YLu<sub>3</sub>Ni<sub>4</sub>Sb<sub>4</sub> (yttrium lutetium nickel antimonide) (space group P-43m, No. 215) by GGA-PBEsol => volume 20 Å³/atom
27R-silicon carbide (space group R3m, No. 160) by AM05 => calculated energy gap 1.9 eV [measured: SiC (hexagonal, P63mc): band gap = 2.99 eV (indirect)]
GaAlN2 (space group Pm), -1.2% biaxial strain in the (010) plane by PET-MAD-S 1.6 (machine-learned potential) => energy relative to the unstrained structure 3.912 meV/atom, avg. in-plane stress (+ = tension) -4.829 GPa
NaFeHf<sub>2</sub>O<sub>6</sub> (sodium iron hafnium oxide) (space group I-42m, No. 121) by PET-OMat-S (machine-learned potential) (remark: not the ground state) => wavenumber of the lowest-lying optical phonon at the Brillouin zone centre (negative if imaginary) -236.1 cm-1
vanadium nitride (space group P6<sub>3</sub>/mmc, No. 194), (0001)-plane biaxial strain: -1% by GGA-PBEsol => unit cell dimension a 2.716 angstrom, c-axis length 5.129 angstrom, volumetric mass density 6.586 g/cm³, average nearest-neighbor distance 2.025 angstrom, shortest V–neighbor distance in the first coordination shell 2.025 angstrom, longest V bond length in the first coordination shell 2.025 angstrom [measured: unstrained VN (cubic, Fm-3m): density = 6080 kg/m³, or 6.08 g/cm³]
AlN (space group Fm-3m) by PET-OMAD-S (machine-learned potential) => VRH shear modulus G 221.6 GPa, E<sub>VRH</sub> 514.4 GPa, c<sub>11</sub> 441.3 GPa, c<sub>12</sub> 158.5 GPa, c<sub>44</sub> 299.4 GPa [measured: AlN (P63mc): shear modulus = 131 GPa (ceramic, average over several tests, plate impact tests), Young's modulus = 330 GPa (substrate ceramic)]
GaBP<sub>2</sub> (space group P-4m2, No. 115) by GGA-PBEsol => bulk modulus B 117 GPa
CdTeMoO<sub>6</sub> (space group P-42<sub>1</sub>m, No. 113), (001)-plane biaxial strain: +2% by PBE+D3(BJ) (remark: without LO-TO splitting) => highest Γ-point phonon frequency 940 cm-1
ZrVSi4 (space group F222) by PET-OMat-S (machine-learned potential) => wavenumber of the lowest-lying optical phonon at the Brillouin zone centre (negative if imaginary) 151.5 cm-1
SiZr2GeO8 (space group Pmm2) by GGA-PBE (remark: doubtful: it includes the strain energy of another functional's geometry) => formation energy per atom -2.4 eV/atom
MgGeSi<sub>2</sub>P<sub>4</sub> (space group I-4, No. 82) by GGA-PBEsol => volume 20 Å³/atom
CsCl-type RhTi by GGA-PBE (remark: doubtful) => Fermi-surface average of v<sub>F</sub> 3.105 10⁵ m/s
A-type Lu2O3 (space group P-3m1) by GGA-PBEsol => static dielectric constant 20 [measured: Lu2O3 (cubic, Ia-3): static permittivity = 12.5 (bulk value)]
FeNi<sub>2</sub>O<sub>3</sub> (iron nickel oxide) (space group P-3m1, No. 164), (10-10)-plane biaxial strain: -0.8% by vdW-DF-C09 (remark: not the ground state) => net magnetization 1.1 μB per atom
Si5CGe4 (space group Imm2) by MACE-MPA-0 (machine-learned potential) => VRH shear modulus G 35.01 GPa, E<sub>VRH</sub> 90.15 GPa, ν (Hill average) 0.287, hardness (Vickers, empirical estimate) 5.286 GPa, longitudinal acoustic velocity (polycrystalline average) 5.537 km/s, polycrystalline transverse sound velocity 3.024 km/s
Pb<sub>6</sub>SnSe<sub>7</sub> (lead tin selenide) (space group I4/mmm, No. 139), -1% uniaxial strain parallel to [001] by GGA-PBE => unit cell dimension a 4.386 angstrom, c-axis length 42.94 angstrom, volumetric mass density 7.697 g/cm³, average nearest-neighbor distance 3.052 angstrom, shortest Se–neighbor distance in the first coordination shell 3.007 angstrom, longest Se bond length in the first coordination shell 3.107 angstrom
Sn<sub>4</sub>S<sub>2</sub>SeTe (space group Pm, No. 6) by revTPSS => effective mass of electrons 0.25 m0
Pb3C2Ge (space group I-4m2) by PET-OMat-S (machine-learned potential) (remark: without LO-TO splitting) => highest Γ-point phonon frequency 436 cm-1
Ag-Au-Bi compound AgAu<sub>2</sub>Bi (space group F-43m, No. 216), at the lattice parameters of AgAu<sub>2</sub>Sn by GGA-PBEsol => average nearest-neighbor distance 2.893 angstrom, average distance from the Bi site to its 8 nearest neighbors 2.893 angstrom
NbWSe<sub>3</sub>Te (space group P3m1, No. 156), (0001)-plane biaxial strain: +3% by r2SCAN+rVV10 => D(E) averaged from about 0.2 eV below to about 0.2 eV above E<sub>F</sub> 0.512 states/eV per atom
SnGe<sub>3</sub>Te<sub>4</sub> (space group Cmmm, No. 65) by GGA-PBE => volumetric mass density 6.198 g/cm³, average nearest-neighbor distance 3.014 angstrom, unit cell dimension a 8.631 angstrom, lattice constant b 12.20 angstrom, c-axis length 4.311 angstrom, average distance from the Te site to its 6 nearest neighbors 3.051 angstrom
LiNa<sub>2</sub>As<sub>3</sub>S<sub>6</sub> (space group P2/m, No. 10) by PET-MAD-S 1.6 (machine-learned potential) => formation energy per atom -0.5 eV/atom
AgCuAl3 (space group R3m) by MACE-MPA-0 (machine-learned potential) => formation energy per atom 0.0 eV/atom
Al<sub>3</sub>PAs<sub>2</sub> (space group P6<sub>3</sub>mc, No. 186) by GGA-PBEsol => formation energy per atom -0.5 eV/atom